First-principles data

1. RhBe2 (space group Fddd): phonons alone in r²SCAN, at 300 K conduction-electron mean free path at 300 K calculated with r2SCAN plus any correction for spin-orbit interaction 5.7 nm, phonon-limited electrical resistivity at 300 K 18.25 μΩ cm
2. Tb<sub>4</sub>Ni<sub>3</sub>Rh (space group Pmm2): phonons alone in r²SCAN, at 300 K conduction-electron mean free path at 300 K calculated with r2SCAN plus any correction for spin-orbit interaction 4.2 nm, ρ<sub>ph</sub>(300 K) from r2SCAN with any SOC correction 37.59 μΩ cm
3. ScNbRu<sub>2</sub> (space group Fm-3m): phonons alone in r²SCAN, at 300 K conduction-electron mean free path at 300 K calculated with r2SCAN plus any correction for spin-orbit interaction 57.0 nm, ρ<sub>ph</sub>(300 K) from r2SCAN with any SOC correction 8.65 μΩ cm
4. W<sub>2</sub>Si (space group I4/mcm): the Boltzmann equation for a metal (on r²SCAN's electron-phonon coupling, with PBEsol's spin-orbit correction) conduction-electron mean free path at 300 K calculated with r2SCAN plus any correction for spin-orbit interaction 4.2 nm, phonon-limited electrical resistivity at 300 K 24.87 μΩ cm, r2SCAN resistivity of a square wire of width 8 nm at 300 K, including any spin-orbit correction 23.6 μΩ cm, τ<sub>Drude</sub> (300 K, r2SCAN, SOC-corrected where applicable) 6.7 fs, maximum-to-minimum directional resistivity ratio from r2SCAN with any spin-orbit coupling correction 1.88, phonon-limited resistivity at 300 K along the most conductive direction (r2SCAN, with any spin-orbit correction) 17.11 μΩ cm
5. Sc2GeAs (space group Cmcm): phonons alone in r²SCAN, at 300 K conduction-electron mean free path at 300 K calculated with r2SCAN plus any correction for spin-orbit interaction 9.7 nm, phonon-limited electrical resistivity at 300 K 34.53 μΩ cm
6. Hf3InC2 (space group P63/mmc): the Boltzmann equation for a metal (on r²SCAN's electron-phonon coupling, with PBEsol's spin-orbit correction) conduction-electron mean free path at 300 K calculated with r2SCAN plus any correction for spin-orbit interaction 12.8 nm, ρ<sub>ph</sub>(300 K) from r2SCAN with any SOC correction 18.72 μΩ cm, r2SCAN resistivity of a square wire of width 8 nm at 300 K, including any spin-orbit correction 26.2 μΩ cm, electron momentum relaxation time at 300 K (Drude model) 20.4 fs, maximum-to-minimum directional resistivity ratio from r2SCAN with any spin-orbit coupling correction 7.18, phonon-limited resistivity at 300 K along the most conductive direction (r2SCAN, with any spin-orbit correction) 13.35 μΩ cm
7. ZrNi2Zn3 (space group P6/mmm): phonons alone in r²SCAN, at 300 K conduction-electron mean free path at 300 K calculated with r2SCAN plus any correction for spin-orbit interaction 4.7 nm, phonon-limited electrical resistivity at 300 K 30.29 μΩ cm
8. La<sub>3</sub>Ta<sub>2</sub>N<sub>6</sub> (space group I4/mmm): the Boltzmann equation for a metal (on r²SCAN's electron-phonon coupling, with PBEsol's spin-orbit correction) conduction-electron mean free path at 300 K calculated with r2SCAN plus any correction for spin-orbit interaction 7.2 nm, phonon-limited electrical resistivity at 300 K 57.04 μΩ cm, r2SCAN resistivity of a square wire of width 8 nm at 300 K, including any spin-orbit correction 54.0 μΩ cm, τ<sub>Drude</sub> (300 K, r2SCAN, SOC-corrected where applicable) 11.6 fs, maximum-to-minimum directional resistivity ratio from r2SCAN with any spin-orbit coupling correction 116.89, phonon-limited resistivity at 300 K along the most conductive direction (r2SCAN, with any spin-orbit correction) 38.19 μΩ cm
9. LaIrPO (space group P4/nmm): the Boltzmann equation for a metal (on r²SCAN's electron-phonon coupling, with PBEsol's spin-orbit correction) conduction-electron mean free path at 300 K calculated with r2SCAN plus any correction for spin-orbit interaction 5.0 nm, ρ<sub>ph</sub>(300 K) from r2SCAN with any SOC correction 48.03 μΩ cm, r2SCAN resistivity of a square wire of width 8 nm at 300 K, including any spin-orbit correction 43.0 μΩ cm, electron momentum relaxation time at 300 K (Drude model) 9.8 fs, maximum-to-minimum directional resistivity ratio from r2SCAN with any spin-orbit coupling correction 29.60, phonon-limited resistivity at 300 K along the most conductive direction (r2SCAN, with any spin-orbit correction) 32.56 μΩ cm
10. LaCu<sub>2</sub>Al<sub>4</sub>Si (space group Pmm2): phonons alone in r²SCAN, at 300 K conduction-electron mean free path at 300 K calculated with r2SCAN plus any correction for spin-orbit interaction 17.4 nm, phonon-limited electrical resistivity at 300 K 15.07 μΩ cm
11. Ni5Si3 (space group P63/mcm): phonons alone in r²SCAN, at 300 K conduction-electron mean free path at 300 K calculated with r2SCAN plus any correction for spin-orbit interaction 5.9 nm, ρ<sub>ph</sub>(300 K) from r2SCAN with any SOC correction 31.14 μΩ cm
12. LiSc<sub>3</sub>O<sub>4</sub> (space group Pm-3m): phonons alone in r²SCAN, at 300 K conduction-electron mean free path at 300 K calculated with r2SCAN plus any correction for spin-orbit interaction 8.6 nm, ρ<sub>ph</sub>(300 K) from r2SCAN with any SOC correction 14.93 μΩ cm